Simulation summary

r2SCAN gives the (110) surface of Rb3BO4 (space group P21/c) an ionization energy of 2.5 eV.
HSE06+D3 predicts that Al1 Ge1 Se1 (space group P$\bar{3}$m1) has a net moment of 0.0 μB/atom.